Calculated properties

At the PET-OMat-S+D3(BJ) (machine-learned potential) level, BeOsSi (space group I4mm, no. 107) (remark: without LO-TO splitting) shows a top optical phonon of 580 cm⁻¹.
At the MACE-MPA-0 (machine-learned potential) level, VRu₃Si₂ (space group P4/mmm, no. 123) (remark: without LO-TO splitting) shows a top optical phonon of 397 cm⁻¹.
According to PET-OMAD-S (machine-learned potential), Hf₂RuSi₂ (space group C2/m, no. 12) (remark: without LO-TO splitting) has a top optical phonon of 434 cm⁻¹.
At the PET-OMat-S (machine-learned potential) level, Sr2ZnPAs (space group Cmc21) (remark: without LO-TO splitting) shows a top optical phonon of 248 cm⁻¹.
According to DFT (PBEsol), K₂HfH₆ (space group P6̄2m, no. 189) (remark: without LO-TO splitting) has a top optical phonon of 1406 cm⁻¹.
At the MEAM (force field) level, MnFe₄Ni (space group Amm2, no. 38) (remark: without LO-TO splitting) shows a top optical phonon of 286 cm⁻¹.
According to PET-OMat-S (machine-learned potential), HfTa₄Ir₅ (space group P4/mmm, no. 123) (remark: without LO-TO splitting) has a top optical phonon of 169 cm⁻¹.
At the DFT (PBEsol) level, Pt₄Pd₅Ge₄ (space group I4/m, no. 87) (remark: without LO-TO splitting) shows a top optical phonon of 233 cm⁻¹.